Calculated properties

rev-vdW-DF2 + harmonic transition-state theory run on outdiffusion of atomic oxygen at the silicon/titanium-terminated Ti₅Si₃(0001) surface, least strongly bound atom of the O adlayer (10.4 nm⁻², 5 per cell), from its lowest-energy site within 2.15 Å below the surface to its lowest-energy adsorption site, other adatoms remaining on the surface (remark: not checked against measurements; the saddle leads to a state with another adatom moved) finished: base-10 logarithm of the rate constant in s⁻¹ at 200 °C = -15.3, base-10 logarithm of the rate constant in s⁻¹ at 300 °C = -10.4, base-10 logarithm of the rate constant in s⁻¹ at 400 °C = -6.9
RPBE + harmonic transition-state theory on rescaled rev-vdW-DF2 geometries and vibrations run on outward diffusion of H at the Al-terminated θ-CuAl2(001) surface, 1.4 H atoms/nm², from its most stable site up to 2.15 Å deep to that on the surface, no tunneling (remark: not checked against measurements) finished: base-10 logarithm of the rate constant in s⁻¹ at 200 °C = 9.5, base-10 logarithm of the rate constant in s⁻¹ at 300 °C = 10.2, base-10 logarithm of the rate constant in s⁻¹ at 400 °C = 10.7
BEEF-vdW + harmonic transition-state theory on rescaled rev-vdW-DF2 geometries and vibrations run on N diffusing outward at the Cu(110) surface, N coverage 1.8 nm⁻², lowest-energy subsurface site (depth ≤ 2.15 Å) → lowest-energy adsorption site (remark: the same calculation in rev-vdW-DF2 missed its lab check; a host atom moved far off its site) finished: base-10 logarithm of the rate constant in s⁻¹ at 200 °C = 12.4, base-10 logarithm of the rate constant in s⁻¹ at 300 °C = 12.5, base-10 logarithm of the rate constant in s⁻¹ at 400 °C = 12.6
r2SCAN+rVV10 + harmonic transition-state theory on rescaled rev-vdW-DF2 geometries and vibrations run on inward migration of S at the PtSi(011) surface with Si termination, cell axes b < a < c, 1.3 S per nm², starting at the favoured surface site and ending at the favoured site ≤ 2.37 Å deep (remark: not checked against measurements; the saddle leads to a state with a displaced host atom) finished: base-10 logarithm of the rate constant in s⁻¹ at 200 °C = -35.1, base-10 logarithm of the rate constant in s⁻¹ at 300 °C = -26.9, base-10 logarithm of the rate constant in s⁻¹ at 400 °C = -21.1
RPBE + harmonic transition-state theory on rescaled rev-vdW-DF2 geometries and vibrations run on B diffusion toward the bulk at the W(100) surface, boron at 1.2 atoms per nm², moving from its lowest energy minimum at depths up to 2.15 Å to its lowest at depths of 2.15 to 4.3 Å (remark: not checked against measurements; a host atom moved far off its site; a lower route may have been missed) finished: base-10 logarithm of the rate constant in s⁻¹ at 200 °C = -21.8, base-10 logarithm of the rate constant in s⁻¹ at 300 °C = -15.7, base-10 logarithm of the rate constant in s⁻¹ at 400 °C = -11.5
transition-state theory on r2SCAN+rVV10 run on organosilicate glass (SiCOH) with one methyl group to three Si (modelled as Si30C10O55H30), reaction Si-O + CH3OH → Si-OCH3 + H-O of one molecule with one Si-O bond, at one 1.63 Å bond picked for a low product, with the attacked Si bonded to 3 O and 1 C, and the leaving O to 2 Si at an angle of 151° to the bond (remark: not checked against measurements; the glass is a bond-switching model; may be several orders of magnitude too high; no tunnelling or back reaction) finished: log10(k/s⁻¹) at 25 °C, with the molecule already next to the bond = -5.7, log10 of the number of reactions per bond per second at 25 °C when equilibrated with the gas at 1 bar = -12.2
transition-state theory on r2SCAN+rVV10 run on amorphous phase of Zr₂Al₂O₇, reaction Zr-O + NH3 → Zr-NH2 + H-O of one molecule with one Zr-O bond, one representative scissile bond (2.17 Å), attacked Zr centre bound to 8 O, leaving-group O bound to 1 Al and 2 Zr at 97° and 112° to the scissile bond (remark: not checked against measurements; a learned potential made the glass; other bonds change too; may be several orders of magnitude too high; the search is unsure in glasses with a metal; includes the molecule's move from another atom, where it may react more easily; the attacked bond doesn't fully break; no tunnelling or back reaction) finished: log10(k/s⁻¹) at 25 °C, with the molecule already next to the bond = -27.9
transition-state theory on r2SCAN+rVV10 run on amorphous phase of CaMgSi₂O₆, reaction Ca-O + H2 → Ca-H + H-O of one molecule with one Ca-O bond, one 2.33-Å bond chosen as typical, the Ca under attack bonded to 8 O, the departing O to 1 Si, 1 Mg and 2 Ca at 84°, 91° and 140° to that bond (remark: not checked against measurements; a learned potential made the glass; other bonds change too; may be several orders of magnitude too high; the search is unsure in glasses with a metal; includes the molecule's move from another atom, where it may react more easily; rough, as the saddle's unstable mode wasn't resolved; no tunnelling or back reaction) finished: log10(k/s⁻¹) at 25 °C, with the molecule already next to the bond = -12.2
rev-vdW-DF2 + harmonic transition-state theory run on outdiffusion of atomic boron at the aluminum/ruthenium-terminated RuAl(110) surface, 1.3 B nm⁻², initial state: lowest-energy site 2.15–4.3 Å deep, final state: lowest-energy site ≤ 2.15 Å deep (remark: not checked against measurements) finished: base-10 logarithm of the rate constant in s⁻¹ at 200 °C = 3.2, base-10 logarithm of the rate constant in s⁻¹ at 300 °C = 5.0, base-10 logarithm of the rate constant in s⁻¹ at 400 °C = 6.2
rev-vdW-DF2 + harmonic transition-state theory run on B out-diffusion at Si-terminated NbSi₂(101̄2), 1.0 B nm⁻², initial state: lowest-energy site 2.15–4.3 Å deep, final state: lowest-energy site ≤ 2.15 Å deep (remark: not checked against measurements; the saddle leads to a state with a displaced host atom) finished: base-10 logarithm of the rate constant in s⁻¹ at 200 °C = -1.2, base-10 logarithm of the rate constant in s⁻¹ at 300 °C = 1.4, base-10 logarithm of the rate constant in s⁻¹ at 400 °C = 3.1
BEEF-vdW + harmonic transition-state theory on rescaled rev-vdW-DF2 geometries and vibrations run on F diffusion toward the bulk at the Mo(100) surface, F coverage 10.1 nm⁻² (8 per cell), least strongly bound atom, lowest-energy adsorption site → lowest-energy subsurface site (depth ≤ 2.15 Å), others stay on the surface (remark: not checked against measurements; a lower route may have been missed; the saddle leads to a state with another adatom moved) finished: base-10 logarithm of the rate constant in s⁻¹ at 200 °C = -32.7, base-10 logarithm of the rate constant in s⁻¹ at 300 °C = -24.8, base-10 logarithm of the rate constant in s⁻¹ at 400 °C = -19.3
transition-state theory on r2SCAN+rVV10 run on amorphous silicon oxycarbide with 9% C and no H (modelled as Si42C10O64), reaction Si-C + H2S → Si-SH + H-C of one molecule with one Si-C bond, at one 2.05 Å bond picked for a low transition state, with the attacked Si bonded to 2 O and 2 C, and the leaving C to 4 Si at angles of 100°, 101° and 113° to the bond (remark: not checked against measurements; the glass is a bond-switching model; may be several orders of magnitude too high; no tunnelling or back reaction) finished: log10(k/s⁻¹) at 25 °C, with the molecule already next to the bond = -22.9, log10 of the number of reactions per bond per second at 25 °C when equilibrated with the gas at 1 bar = -23.0
BEEF-vdW + harmonic transition-state theory on rescaled rev-vdW-DF2 geometries and vibrations run on inward diffusion of hydrogen at the Al-terminated (110) face of γ-TiAl, indices of the four-atom cell, the most weakly bound atom of an adsorbed layer of 10.2 H atoms/nm² (7 per cell), with the others left on the surface, from its most stable site on the surface to that up to 2.15 Å deep, no tunneling (remark: not checked against measurements; rough, as the saddle is mainly a motion of other atoms) finished: base-10 logarithm of the rate constant in s⁻¹ at 200 °C = 0.1, base-10 logarithm of the rate constant in s⁻¹ at 300 °C = 2.3, base-10 logarithm of the rate constant in s⁻¹ at 400 °C = 3.9
r2SCAN+rVV10 + harmonic transition-state theory on rescaled rev-vdW-DF2 geometries and vibrations run on inward migration of fluorine at the Al/Rh-terminated (110) surface of RhAl, the most weakly bound atom of an adsorbed layer of 10.6 F atoms/nm² (8 per cell), with the others left on the surface, from its most stable site on the surface to that 2.15 to 4.3 Å deep (remark: not checked against measurements; the layer reconstructs the surface, and other reconstructions may be lower; metastable, as a structure with another adatom moved lies lower) finished: base-10 logarithm of the rate constant in s⁻¹ at 200 °C = -37.2, base-10 logarithm of the rate constant in s⁻¹ at 300 °C = -28.6, base-10 logarithm of the rate constant in s⁻¹ at 400 °C = -22.5
transition-state theory on r2SCAN+rVV10 run on amorphous phase of As₂Se₃, reaction As-As + HF → As-F + H-As of one molecule with one As-As bond, at one typical 2.52 Å bond, attacked As bonded to 2 Se and 1 As, leaving As bonded to 2 Se and 1 As at 93° and 106° to the bond (remark: not checked against measurements; a learned potential made the glass; may be several orders of magnitude too high; the highest of 3 saddles; a higher saddle may lie on the way; no tunnelling or back reaction) finished: log10(k/s⁻¹) at 25 °C, with the molecule already next to the bond = -10.5, log10 of the number of reactions per bond per second at 25 °C when equilibrated with the gas at 1 bar = -16.2
rev-vdW-DF2 + harmonic transition-state theory run on inward migration of boron at the Ni/Si-terminated (010) surface of NiSi, cell axes b < a < c, 1.7 B per nm², starting at the favoured surface site and ending at the favoured site ≤ 2.15 Å deep (remark: not checked against measurements) finished: base-10 logarithm of the rate constant in s⁻¹ at 200 °C = 0.0, base-10 logarithm of the rate constant in s⁻¹ at 300 °C = 2.3, base-10 logarithm of the rate constant in s⁻¹ at 400 °C = 3.9
transition-state theory on r2SCAN+rVV10 run on amorphous phase of La₂Si₂O₇, reaction Si-O + H2S → Si-SH + H-O of one molecule with one Si-O bond, one site chosen for a low-lying TS, bond length 1.61 Å, attacked Si neighbors: 4 O, leaving O neighbors: 1 Si + 2 La, angles to the bond: 99°, 109° (remark: not checked against measurements; a learned potential made the glass; other bonds change too; the search is unsure in glasses with a metal; includes the molecule's move from another atom, where it may react more easily; the attacked bond doesn't fully break; no tunnelling or back reaction) finished: log10(k/s⁻¹) at 400 °C, with the molecule already next to the bond = 9.8, log10(k/s⁻¹) at 900 °C, with the molecule already next to the bond = 11.2
RPBE + harmonic transition-state theory on rescaled rev-vdW-DF2 geometries and vibrations run on O diffusing outward at the Ru(101̄1) surface, least strongly bound atom of the O adlayer (4.5 nm⁻², 3 per cell), from its lowest-energy site within 2.15 Å below the surface to its lowest-energy adsorption site, other adatoms remaining on the surface (remark: not checked against measurements) finished: base-10 logarithm of the rate constant in s⁻¹ at 200 °C = 10.1, base-10 logarithm of the rate constant in s⁻¹ at 300 °C = 10.6, base-10 logarithm of the rate constant in s⁻¹ at 400 °C = 11.0
rev-vdW-DF2 + harmonic transition-state theory run on outward diffusion of H at the Si/Ti-terminated TiSi(210) surface, axes b < c < a, 1.0 H atoms/nm², from its most stable site up to 2.15 Å deep to that on the surface, no tunneling (remark: not checked against measurements) finished: base-10 logarithm of the rate constant in s⁻¹ at 200 °C = 8.7, base-10 logarithm of the rate constant in s⁻¹ at 300 °C = 9.5, base-10 logarithm of the rate constant in s⁻¹ at 400 °C = 10.0
transition-state theory on r2SCAN+rVV10 run on amorphous phase of HfSiO₄, reaction Si-O + CH3OH → Si-OCH3 + H-O of one molecule with one Si-O bond, at one 1.59 Å bond selected for low product energy, attacked Si coordinated by 4 O, leaving O by 1 Si and 1 Hf, Si–O–Hf angle 103° (remark: not checked against measurements; a learned potential made the glass; other bonds change too; may be several orders of magnitude too high; the search is unsure in glasses with a metal; includes the molecule's move from another atom, where it may react more easily; leaves out any barrier to the bond's final parting; no tunnelling or back reaction) finished: log10(k/s⁻¹) at 25 °C, with the molecule already next to the bond = 5.8
r2SCAN+rVV10 + harmonic transition-state theory on rescaled rev-vdW-DF2 geometries and vibrations run on inward diffusion of B at the ferromagnetic Ni(111) surface, 2.1 B atoms per nm², from the lowest-energy adsorption site to the lowest-energy subsurface site at depth ≤ 2.15 Å (remark: not checked against measurements) finished: base-10 logarithm of the rate constant in s⁻¹ at 200 °C = 1.0, base-10 logarithm of the rate constant in s⁻¹ at 300 °C = 3.1, base-10 logarithm of the rate constant in s⁻¹ at 400 °C = 4.6
RPBE + harmonic transition-state theory on rescaled rev-vdW-DF2 geometries and vibrations run on inward diffusion of N at the Rh(100) surface, the most weakly bound atom of an adsorbed layer of 5.2 N atoms/nm² (3 per cell), with the others left on the surface, from its most stable site up to 2.15 Å deep to that 2.15 to 4.3 Å deep (remark: not checked against measurements) finished: base-10 logarithm of the rate constant in s⁻¹ at 200 °C = -6.1, base-10 logarithm of the rate constant in s⁻¹ at 300 °C = -2.8, base-10 logarithm of the rate constant in s⁻¹ at 400 °C = -0.4
rev-vdW-DF2 + harmonic transition-state theory run on inward diffusion of F at the Sc-terminated ScSi(010) surface, axes c < a < b, 1.7 F atoms/nm², from its most stable site on the surface to that up to 2.15 Å deep (remark: not checked against measurements; the saddle leads to a state with a displaced host atom) finished: base-10 logarithm of the rate constant in s⁻¹ at 200 °C = -25.7, base-10 logarithm of the rate constant in s⁻¹ at 300 °C = -19.1, base-10 logarithm of the rate constant in s⁻¹ at 400 °C = -14.4
transition-state theory on r2SCAN+rVV10 run on amorphous SiOCN network in which 11% of the atoms are hydrogen (simulation cell Si₄₀O₄₀N₁₈C₁₀H₁₄), reaction Si-C + H2S → Si-SH + H-C of one molecule with one Si-C bond, one 1.88 Å bond chosen as representative, whose attacked Si has 2 O, 1 N and 1 C neighbours and whose leaving C has 4 Si neighbours at 105°, 111° and 122° to the bond (remark: not checked against measurements; the glass is a bond-switching model; may be several orders of magnitude too high; no tunnelling or back reaction) finished: log10(k/s⁻¹) at 25 °C, with the molecule already next to the bond = -34.9, log10 of the number of reactions per bond per second at 25 °C when equilibrated with the gas at 1 bar = -36.4